SrNiMnGe2 in I-4m2 was studied in DFT (LDA), where its DOS near EF (about ±0.2 eV) equals 0.876 states/eV per atom, its spin polarization P close to the Fermi level equals -2.56 % and its largest local spin magnetic moment μ_spin equals 2.275 Bohr magnetons.
Within DFT-PBEsol, trigonal HgCd2MgTe4 in P3m1 is found to have an elastic stiffness constant C13 of 26.95 GPa, an elastic stiffness constant C33 of 66.56 GPa, an elastic stiffness constant C44 of 10.82 GPa, a Poisson's ratio (Voigt–Reuss–Hill average) of 0.354, a polycrystalline P-wave velocity of 3.130 km s⁻¹ and a vt (polycrystal) of 1.486 km s⁻¹.